Computed values

Pb3GeSn2 (P3m1), at 4 GPa / r²SCAN / lattice constant a: 4.517 Å / lattice constant c: 11.31 Å / density: 7.744 g/cm³ / mean distance to the nearest neighbour: 2.737 Å / shortest distance from Sn to its first shell of neighbours: 2.606 Å / longest distance from Sn to its first shell of neighbours: 2.831 Å